DFT results

[transition-state theory on rev-vdW-DF2//r2SCAN+rVV10 (no better than guessing on published processes)] bare W(110) versus amorphous Si3N4 with 4.3 NH2 and 4.3 NH per nm², initial uptake of (cyclopentadienyl)trimethoxohafnium after the inhibitor acetylacetone (enol) (100 Pa; a full layer wherever it stays), precursor at 10 Pa (remark: this method missed its lab check on sticking probabilities; first steps on ideal surfaces, not a film's selectivity; one patch of a glass that a learned potential made; the slab has a lower form; this approach missed its lab check on selectivity; uptake on W(110) is rough): log10 of the uptake rate on W(110) over that on Si3N4 (150 °C) = -14.9, log10 of the uptake rate on W(110) over that on Si3N4 (250 °C) = -12.7, log10 of the uptake rate on W(110) over that on Si3N4 (350 °C) = -11.0